First-principles data

CuAl (No. 19) by r²SCAN → ρλ product along the least favorable axis 23.0 ×10⁻¹⁶ Ω m²
VNiZn2 (No. 99) by r²SCAN → ρλ product along the least favorable axis 25.2 ×10⁻¹⁶ Ω m²
Cu5AgAu6 (No. 71) by r²SCAN → ρλ product along the least favorable axis 9.81 ×10⁻¹⁶ Ω m²
Co7Ni2 (No. 162) by r²SCAN → ρλ product along the least favorable axis 7.52 ×10⁻¹⁶ Ω m², degree of transport spin polarisation 69 %
ScWC2 (No. 166) by r²SCAN → ρλ product along the least favorable axis 10.7 ×10⁻¹⁶ Ω m²
Ba3InSi (No. 12) by r²SCAN → ρλ product along the least favorable axis 246 ×10⁻¹⁶ Ω m², degree of transport spin polarisation 4 %
ZrAu6Al (C2/m) by r²SCAN → ρλ product along the least favorable axis 32.3 ×10⁻¹⁶ Ω m²
La2Pd4Ge3Sb (No. 115) by r²SCAN → ρλ product along the least favorable axis 26.3 ×10⁻¹⁶ Ω m²